Simulation summary

formula; space group; case; functional; remark; result
Ge(100)-2×1 surface saturated with H–Ge–Ge–OH dimers, all oriented the same way within a row; -; "surface O atom (bonded to H and Ge, and to Zn of the adsorbate; 0.1 Å below the adsorbate-free surface's top heavy atom) beside the adsorbed product of the step O-H* + ZnEt2 → O-ZnEt* + C2H6, surface concentration Γ = 0.78 nm⁻²"; r2SCAN on r2SCAN+rVV10 geometries; the product may have lower forms; "Bader charge of O (ground state) -1.26 e; Bader charge of O (with the core hole, counting its charge) -0.80 e"
beta-Ga2O3; -; Li_Ga-Ca_Ga, charge -1, on the Ga site with 4 O at 1.84 to 1.87 Å and the Ga site with 6 O at 1.94 to 2.07 Å, atom: O with 1 O at 1.50 Å, 1 Li at 1.92 Å, 1 Ga at 2.01 Å and 1 Ca at 2.36 Å, 1.9 Å from the defect; r²SCAN; -; "Bader charge of O (ground state) -0.73 e; change in the Bader charge of O (from the perfect crystal) 0.57 e"
a-SiO2 with 2.1 OSiMe3/nm² and 2.1 OH/nm²; -; "O atom (in O2; bonded to O, and to C of the surface) of reacted O2 (turned into CH3O2 (with CH3 from the slab, on Si)), surface concentration Γ = 0.69 nm⁻²"; r2SCAN on r2SCAN+rVV10 geometries; "one small patch, and a learned potential made the glass; the surface is metastable, as it has a lower form; other products may be lower"; Bader charge of O (ground state) -0.62 e
HfZrO4; Pc; Ta on Hf's site next to a vacancy of O, polar orthorhombic phase, Hf and Zr in alternate (001) planes, charge -1, on the O site with 2 Hf at 2.12 to 2.24 Å and 2 Zr at 2.15 to 2.26 Å; r²SCAN; the vacancy's electrons may be shared out unevenly; "Bader charge of O (one atom 3.1 Å from the defect's centre) -1.37 e; Bader charge of O (mean over 3 atoms 3.2 Å from the defect's centre) -1.32 e; Bader charge of O (one atom 3.5 Å from the defect's centre) -1.33 e; Bader charge of O (one atom 3.6 Å from the defect's centre) -1.33 e; Bader charge of O (one atom 3.7 Å from the defect's centre) -1.33 e; Bader charge of O (one atom 3.9 Å from the defect's centre) -1.32 e"
HfSiO4; I41/amd; P on Si's site next to a vacancy of O, charge -1, atom: O with 1 P at 1.65 Å and 2 Hf at 2.12 to 2.30 Å, 1.6 Å from the defect; r²SCAN; -; "Bader charge of O (ground state) -1.42 e; change in the Bader charge of O (from the perfect crystal) 0.06 e"
2×1-reconstructed Si(100) slab with both atoms of every dimer singly F-terminated; -; "O atom (in O2Ru; bonded to Ru) of reacted RuO4 (split into O2Ru (on Si) and 2 × O (on Si)), surface concentration Γ = 0.85 nm⁻²"; r2SCAN on r2SCAN+rVV10 geometries; "other products may be lower; less sure, as electrons probably drifted into a level that the hole pulls down"; "Bader charge of O (with the core hole, counting its charge) -0.44 e; adsorbate's gain of Bader electrons with the core hole (which overstates the charge transfer) 0.85"
monoclinic ZrO2; P21/c, #14; V_Zr-Ta_Zr, q = -3; r²SCAN; -; "Bader charge of O (one atom 3.2 Å from the defect's centre) -1.30 e; Bader charge of O (one atom 3.3 Å from the defect's centre) -1.36 e; Bader charge of Zr (one atom 3.3 Å from the defect's centre) 2.63 e; Bader charge of O (one atom 3.4 Å from the defect's centre) -1.35 e; Bader charge of O (one atom 3.5 Å from the defect's centre) -1.27 e; Bader charge of Zr (one atom 3.6 Å from the defect's centre) 2.60 e"
a-ZrO2 between two TiN(001) contacts (5.2 extra O/nm²); -; "O atom (bonded to 3 Zr at 2.14 to 2.18 Å; 2.4 Å from the defect's centre; 3.9 Å into the amorphous ZrO2 from the electrode's outer plane) at an O vacancy (1.9 Å into the amorphous ZrO2 from the electrode's outer plane) in a stack"; r²SCAN; "one small model of the interface; a lower structure may be missing"; "Bader charge of O (ground state) -1.37 e; gain of electrons on the atom with a core hole (in the bands within about 1 eV of the Fermi level) 0.00"
α-SnO; P4/nmm, #129; Y_Sn-K_Sn, charge 0, atom: O with 2 Sn at 2.14 to 2.15 Å, 1 Y at 2.15 Å and 1 K at 2.65 Å, 2.1 Å from the defect; r²SCAN; -; "Bader charge of O (ground state) -1.34 e; change in the Bader charge of O (from the perfect crystal) -0.02 e"
bare monoclinic HfO2(-111); -; "surface O atom (bonded to 3 Hf, and to Zr of the adsorbate; 0.6 Å below the adsorbate-free surface's top heavy atom) beside the adsorbed product of the step ZrCp(NMe2)3 → Zr(C5H5)(NMe2)2* + NMe2*, coverage 0.76 per nm²"; r2SCAN on r2SCAN+rVV10 geometries; the product may have lower forms; "Bader charge of O (ground state) -1.35 e; Bader charge of O (with the core hole, counting its charge) -0.83 e"
zircon (ZrSiO4); -; V_O-V_O, charge -2, atom: O with 1 Si at 1.59 Å and 1 Zr at 2.02 Å, 4.3 Å from the defect; r²SCAN; the vacancy's electrons may be shared out unevenly; "Bader charge of O (ground state) -1.49 e; change in the Bader charge of O (from the perfect crystal) -0.01 e"
Pt(111)/monoclinic HfO2(010)/Pt(111) stack; -; "O atom (bonded to 3 Hf at 1.98 to 2.17 Å; 3.7 Å from the defect's centre; 4.4 Å into the monoclinic HfO2(010) from the electrode's outer plane) at C on O's site (1.3 Å outside the electrode's outer plane) in a stack"; r²SCAN; "one small model of the interface; atoms move off their sites"; "Bader charge of O (ground state) -1.32 e; gain of electrons on the atom with a core hole (in the bands within about 1 eV of the Fermi level) 0.00"